First-principles data

compound	case	method	remark	IR intensity per cell from the dynamic dipole normal to the surface [km/mol]
OH-terminated α-cristobalite SiO$_2$(101) with 4.9 single Si-OH groups per nm²	band of the C-C stretch of CH bonded to two C and Ru (mixed with the bend of CH bonded to two C and Ru; scissor of CH2 bonded to C and Ru; one mode per cell) at the reacting site after the step O-H* + Ru(EtCp)(dmpd) → O-Ru(dmpd)* + EtCpH (dmpd = 2,4-dimethylpentadienyl), supercell cross-section 1.6 nm²	r²SCAN+rVV10	not checked against measurements; the product may have lower forms	0.1